Calculated properties

HSE06 on r2SCAN+rVV10 geometries predicts that polar orthorhombic (Pca21) ZrO2 with Ca on 9.38% of the cation sites and compensating vacancies on 4.69% of the O sites (stress-free, one quasi-random Zr29Ca3O61 cell) (remark: not checked against measurements; the polar phase is strongly distorted) has a calculated bandgap (counting any defect levels) of 5.03 eV. LDA gives rutile TiO2 with 2 Sc for Ti and 1 O vacancy in 8 formula units (lowest arrangement found, (110) film clamped to the lattice of MoO2, space group Cm) (remark: not checked against measurements; for one orientation of the dopants) a calculated bandgap of 2.54 eV. r2SCAN gives Mg/Si co-doped rocksalt AlN with 16.7% Mg and 16.7% Si on the cation sites (relaxed lattice parameters and positions (zero stress), one Al₃₂Mg₈Si₈N₄₈ SQS, no configurational averaging) (remark: the same calculation in HSE06 missed its lab check) a calculated bandgap (counting any defect levels) of 4.35 eV. LDA predicts that Ca-doped monoclinic HfO₂ (P21/c) with Ca on 6.25% of cation sites and charge-compensating vacancies on 3.12% of O sites (relaxed lattice parameters and positions (zero stress), one Hf₃₀Ca₂O₆₂ SQS, no configurational averaging) (remark: not checked against measurements) has a calculated bandgap (counting any defect levels) of 3.49 eV.